Calculations on the potassium zirconium tantalum nitride K2ZrTaN6 in No. 123 (P4/mmm order with 67% unlike pairs) with HSEsol yield a density of electronic states g(E) within roughly 0.4 eV on either side of the Fermi level of 0.813 states/eV per atom. With MVS, we obtain for TaPt4Se10 in C2/m a density of electronic states g(E) within roughly 0.4 eV on either side of the Fermi level of 0.342 states/eV per atom. With r2SCAN+rVV10, we obtain for the niobium indium fluoride NbInF3 in No. 221 (on the lattice of VInF3) (remark: doubtful: a missing or small moment may come from starting with too little spin, or none) a density of electronic states g(E) within roughly 0.4 eV on either side of the Fermi level of 1.018 states/eV per atom. With MN15-L, we obtain for BIn2N2Sb in No. 156 a density of electronic states g(E) within roughly 0.4 eV on either side of the Fermi level of 0.122 states/eV per atom. Calculations on the silver zinc fluoride Ag2Zn2F7 in No. 12 with r²SCAN (remark: doubtful: the average over energy may be far from the value at the Fermi level itself, and can even change the other way) yield a density of electronic states g(E) within roughly 0.4 eV on either side of the Fermi level of 0.375 states/eV per atom. With GGA-PBEsol, we obtain for SSe7W3Zr in No. 8 a density of electronic states g(E) within roughly 0.4 eV on either side of the Fermi level of 0.400 states/eV per atom. Calculations on WTiCrC3 in P3m1 with optB86b-vdW yield a density of electronic states g(E) within roughly 0.4 eV on either side of the Fermi level of 0.555 states/eV per atom, a spin polarisation near the Fermi level of 10.32 % and a largest atomic spin magnetic moment of 0.337 μ_B. With N12-SX, we obtain for the lithium magnesium nickel hydride Li2MgNi3H9 in No. 164 (+3% biaxial strain in the (0001) plane) a density of electronic states g(E) within roughly 0.4 eV on either side of the Fermi level of 0.114 states/eV per atom. Calculations on S3SeTe4Ti4 in No. 156 (on the lattice of Mo4S3SeTe4) with r2SCAN+rVV10 (remark: doubtful) yield a density of electronic states g(E) within roughly 0.4 eV on either side of the Fermi level of 0.722 states/eV per atom. Calculations on PuGa3 in Pm-3m with GGA-PBEsol yield a density of electronic states g(E) within roughly 0.4 eV on either side of the Fermi level of 1.090 states/eV per atom, an arithmetic mean of the Voigt and Reuss shear moduli of 60.69 GPa, an aggregate Young's modulus Y (VRH) of 147.9 GPa, a highest Γ-point phonon frequency of the simulation cell of 191.4 cm⁻¹, a largest atomic spin magnetic moment of 4.843 μ_B and a νH of 0.218. With HSE, we obtain for Pd8Sn2Bi in C2/m (+0.8% uniaxial strain along [100]) a density of electronic states g(E) within roughly 0.4 eV on either side of the Fermi level of 0.331 states/eV per atom, an E_strained − E_unstrained of 0.178 meV/atom and a stress along the uniaxial loading direction (positive for tension) of 0.521 GPa. With GGA-PBEsol, we obtain for the tantalum carbide Ta2C in No. 62 a density of electronic states g(E) within roughly 0.4 eV on either side of the Fermi level of 0.263 states/eV per atom. Calculations on GeIr2Si3Ti4 in No. 71 with HSE12+SOC yield a density of electronic states g(E) within roughly 0.4 eV on either side of the Fermi level of 0.258 states/eV per atom. With r²SCAN, we obtain for CrCo2 intermetallic in No. 62 (on the lattice of CrRh2) (remark: doubtful: the cells may be in different spin or electronic states, so their differences needn't come from the stated change) a density of electronic states g(E) within roughly 0.4 eV on either side of the Fermi level of 1.226 states/eV per atom. Calculations on PrAg7O12 in Im-3 (+2.25% uniaxial strain along [110], other dimensions held) with GGA-PBEsol yield a density of electronic states g(E) within roughly 0.4 eV on either side of the Fermi level of 0.362 states/eV per atom, an E_strained − E_unstrained of 3.805 meV/atom and a stress along the uniaxial loading direction (positive for tension) of 4.821 GPa. With r²SCAN, we obtain for Ta7Pd6 intermetallic in No. 166 (on the lattice of Ta7Ni6) a density of electronic states g(E) within roughly 0.4 eV on either side of the Fermi level of 0.724 states/eV per atom, an arithmetic mean of the Voigt and Reuss shear moduli of 153.7 GPa, an aggregate Young's modulus Y (VRH) of 410.7 GPa, an elastic stiffness coefficient c11 of 692.7 GPa, an elastic stiffness coefficient c12 of 299.1 GPa and an elastic stiffness coefficient c13 of 285.1 GPa.